First-principles data

- Co_i in amorphous MgAl2O4, total cell charge -1, mean over cells of the lowest-energy site: r²SCAN (remark: a learned potential made the glass) QB(Co) -0.54 e, M_tot 2 Bohr magnetons
- CoSi2(111) (bare, Si-Co-Si termination), surface Co atom (bonded to 7 Si, and to I of the adsorbate; 0.5 Å below the adsorbate-free surface's top heavy atom; one of 3 alike) beside reacted SiI4 (split into I2Si (on Co and Si) and 2 × I (on Co and Si)), θ = 0.91 nm⁻²: r2SCAN on r2SCAN+rVV10 geometries (remark: other products may be lower) ground-state Bader charge of Co -0.90 e, QTAIM charge of Co in the presence of the core hole, including the hole's charge -0.64 e, range (max − min) of Co 2p3/2 shifts over like atoms in the initial-state approximation 0.14 eV
- an extra Co atom in amorphous Y2Si2O7, charge 0, mean over cells' lowest sites: r²SCAN (remark: a learned potential made the glass) QB(Co) 0.20 e, M_tot 1 Bohr magnetons
- β-Si3N4(0001) surface with 6.0 NH2 and 6.0 NH groups per nm², Co atom (in C2CoNO3; bonded to N and 2 C, and to N of the surface) of the adsorbed product of the step Co(CO)3(NO) → Co(CO)2(NO)* + CO, θ = 0.67 nm⁻²: r2SCAN on r2SCAN+rVV10 geometries (remark: the product may have lower forms; less sure, as electrons probably drifted into a level that the hole pulls down) QTAIM charge of Co in the presence of the core hole, including the hole's charge 0.60 e, number of electrons gained by the adsorbate on core-hole formation from Bader analysis, which overestimates the charge transfer 0.21
- adsorbate-free Co (0001) facet, surface Co atom (bonded to 9 Co, and to Cl and Ti of the adsorbate; 0.2 Å above the adsorbate-free surface's top heavy atom) beside the adsorbed product of the step TiCl4 → TiCl3* + Cl*, θ = 1.19 nm⁻²: r2SCAN on r2SCAN+rVV10 geometries (remark: the product may have lower forms) ground-state Bader charge of Co 0.10 e, QTAIM charge of Co in the presence of the core hole, including the hole's charge 0.00 e, local spin moment ms(Co) in the ground state 1.85 Bohr magnetons, local spin moment of Co in the presence of the core hole 0.53 Bohr magnetons
- RhSi (space group Pnma), vacancy-assisted Co migration, Si sublattice, paired with V_Si, lattice parameters b < a < c: r²SCAN q_Bader(Co) at the transition state 0.25 e, Co magnetic moment at the saddle point 2.05 Bohr magnetons, saddle-point relaxation volume -1.1 Å³, closest Co-Si contact in the saddle-point configuration 2.24 Å, closest Co-Rh contact in the saddle-point configuration 2.45 Å